We ran PBEsol0 on Mg3Sb2 [P-3m1, No. 164] (ε = +1.6% along [0001], all other strain components zero) and found that its computed energy gap is 1.25 eV. Experiment gives unstrained Mg3Sb2 (hexagonal, P-3m1) a band gap of 0.82 eV.

We ran PBE+D3(BJ) on MoWS3Te [P3m1, No. 156] (+1% equibiaxial strain in (0001)) and found that its unit cell dimension a is 3.262 Å, its c is 12.48 Å, its calculated density is 7.272 g/cm3, its average nearest-neighbor distance is 2.468 Å, its shortest W–X distance (X in the first shell) is 2.431 Å and its first-shell W bond distance (max.) is 2.433 Å.

When Mg3CTe [Pm-3m] (-2.4% biaxial strain in the (001) plane) is calculated with DFT-PBEsol, the calculated density is 4.109 g/cm3, the average nearest-neighbor distance is 2.375 Å, the shortest Mg–X distance (X in the first shell) is 2.176 Å, the first-shell Mg bond distance (max.) is 2.267 Å and the strain along the (001) plane normal is 1.656 %.

When HfSn2GeO8 [Cmm2] is calculated with DFT (LDA), the first-shell Ge bond distance (max.) is 1.918 Å.

When Ti2WHfSi4 [Pm, No. 6] is calculated with PET-OMAD-S (machine-learned potential), the polycrystalline shear modulus in the Voigt-Reuss-Hill approximation is 100.7 GPa, the Young's modulus (Voigt–Reuss–Hill average) is 251.0 GPa, the Hill-averaged Poisson ratio is 0.247, the longitudinal acoustic velocity (polycrystalline average) is 6.130 km/s, the polycrystalline shear wave velocity is 3.554 km/s and the elastic Debye temperature θ_D is 477.7 K.

When hexagonal La2O3 [P-3m1, No. 164] (-2% equibiaxial strain in (0001)) is calculated with WC, the computed energy gap is 3.72 eV. Experimentally, unstrained La2O3 (P-3m1) has a band gap of 5.5 eV.

When BaAl2SnO6 [R32] is calculated with PBE+U, the computed E_g (direct) is 0.327 eV.

We ran DFT-PBE on W3NbS8 [Pmm2, No. 25] (ε = +2.4% along [001], all other strain components zero) and found that its electronic density of states near the Fermi level (within about 0.4 eV) is 0.223 states/eV per atom.